Calculated properties

At the RPBE level, the (1 0 1) surface of orthorhombic Ni4B3 (slab: large) shows an adsorption energy of N by RPBE of -0.92 eV, an adsorption energy of O by RPBE of -0.61 eV and an adsorption energy of N less that of O by RPBE of -0.32 eV.
According to r2SCAN+rVV10, SrAu2 [P6/mmm, hexagonal] has a formation energy of -0.74 eV/atom.
At the DFT-r2SCAN level, CuSi2N3 [Cc] shows a volume of 9.7 Å³/atom.
At the DFT-r2SCAN level, the (0001) surface of LiVO2 [P63/mmc, hexagonal] (remark: may be polar) shows a surface energy of 2.72 J/m2.